We ran DFT-r2SCAN on Ir<sub>5</sub>Zr<sub>4</sub>Y (P4/mmm) and found that its principal EFG component V<sub>zz</sub> at the Y site is -6.35 ×10²¹ V/m² and its EFG asymmetry (Y) is 0.00. When BiNaRbCs (P-3m1) is calculated with r²SCAN+rVV10, the principal EFG component V<sub>zz</sub> at the Cs site is -2.34 ×10²¹ V/m², the EFG asymmetry (Cs) is 0.00, the absolute value of the nuclear quadrupole coupling constant of cesium is 0.194 MHz, the Cs NQR frequency ν<sub>NQR</sub> (highest line) is 0.042 MHz, the principal EFG component V<sub>zz</sub> at the Rb site is -1.23 ×10²¹ V/m² and the EFG asymmetry (Rb) is 0.00. We ran DFT-r2SCAN on Bi<sub>3</sub>Ga<sub>3</sub>La<sub>10</sub> (P-62m) and found that its principal EFG component V<sub>zz</sub> at the Ga site is -4.98 ×10²¹ V/m², its EFG asymmetry (Ga) is 0.75, its absolute value of the nuclear quadrupole coupling constant of gallium is 20.6 MHz, its Ga NQR frequency ν<sub>NQR</sub> (highest line) is 11.2 MHz, its principal EFG component V<sub>zz</sub> at the Bi site is 22.7 ×10²¹ V/m² and its EFG asymmetry (Bi) is 0.44. When Rb2CuBrF6 (I4/mmm) is calculated with DFT-r2SCAN, the principal EFG component V<sub>zz</sub> at the Rb site is 0.141 ×10²¹ V/m², the EFG asymmetry (Rb) is 0.00, the absolute value of the nuclear quadrupole coupling constant of rubidium is 0.456 MHz, the Rb NQR frequency ν<sub>NQR</sub> (highest line) is 0.228 MHz, the principal EFG component V<sub>zz</sub> at the Cu site is -22.2 ×10²¹ V/m² and the EFG asymmetry (Cu) is 0.00. When IrSnS<sub>4</sub> (C2/m) is calculated with r²SCAN+rVV10, the principal EFG component V<sub>zz</sub> at the Sn site is -7.32 ×10²¹ V/m² and the EFG asymmetry (Sn) is 0.77. We ran DFT-r2SCAN on CuAlGeS4 (I-4) and found that its principal EFG component V<sub>zz</sub> at the Cu site is 0.86 ×10²¹ V/m², its EFG asymmetry (Cu) is 0.00, its absolute value of the nuclear quadrupole coupling constant of copper is 4.55 MHz, its Cu NQR frequency ν<sub>NQR</sub> (highest line) is 2.28 MHz, its principal EFG component V<sub>zz</sub> at the Al site is 0.085 ×10²¹ V/m² and its EFG asymmetry (Al) is 0.00. We ran DFT-r2SCAN on NbCr3Ga2C2 (P3m1) and found that its principal EFG component V<sub>zz</sub> at the Nb site is 3.36 ×10²¹ V/m², its EFG asymmetry (Nb) is 0.00, its absolute value of the nuclear quadrupole coupling constant of niobium is 26.0 MHz and its Nb NQR frequency ν<sub>NQR</sub> (highest line) is 4.34 MHz. We ran r²SCAN+rVV10 on SnSrSb (P4/nmm) and found that its principal EFG component V<sub>zz</sub> at the Sr site is 6.66 ×10²¹ V/m², its EFG asymmetry (Sr) is 0.00, its absolute value of the nuclear quadrupole coupling constant of strontium is 49.1 MHz, its Sr NQR frequency ν<sub>NQR</sub> (highest line) is 8.18 MHz, its principal EFG component V<sub>zz</sub> at the Sn site is -18.5 ×10²¹ V/m² and its EFG asymmetry (Sn) is 0.00. When PtPdCuSe<sub>4</sub> (Imma) is calculated with DFT-r2SCAN, the principal EFG component V<sub>zz</sub> at the Cu site is -0.19 ×10²¹ V/m², the EFG asymmetry (Cu) is 0.83, the absolute value of the nuclear quadrupole coupling constant of copper is 0.988 MHz and the Cu NQR frequency ν<sub>NQR</sub> (highest line) is 0.548 MHz. When Fe<sub>2</sub>BaSe<sub>4</sub> (I4/m) is calculated with DFT-r2SCAN, the principal EFG component V<sub>zz</sub> at the Ba site is 7.41 ×10²¹ V/m², the EFG asymmetry (Ba) is 0.00, the absolute value of the nuclear quadrupole coupling constant of barium is 42.3 MHz, the Ba NQR frequency ν<sub>NQR</sub> (highest line) is 21.2 MHz, the principal EFG component V<sub>zz</sub> at the Fe site is -1.85 ×10²¹ V/m² and the EFG asymmetry (Fe) is 0.00. When GaPd<sub>2</sub>Sr<sub>3</sub> (Pnma) is calculated with DFT-r2SCAN, the principal EFG component V<sub>zz</sub> at the Ga site is 5.46 ×10²¹ V/m², the EFG asymmetry (Ga) is 0.28, the absolute value of the nuclear quadrupole coupling constant of gallium is 22.6 MHz and the Ga NQR frequency ν<sub>NQR</sub> (highest line) is 11.4 MHz. When TmSeO<sub>3</sub>Cl (Pnma) is calculated with DFT-r2SCAN, the principal EFG component V<sub>zz</sub> at the Se site is -36.0 ×10²¹ V/m², the EFG asymmetry (Se) is 0.17, the principal EFG component V<sub>zz</sub> at the Cl site is 5.74 ×10²¹ V/m², the EFG asymmetry (Cl) is 0.30, the absolute value of the nuclear quadrupole coupling constant of chlorine is 11.3 MHz and the Cl NQR frequency ν<sub>NQR</sub> (highest line) is 5.76 MHz.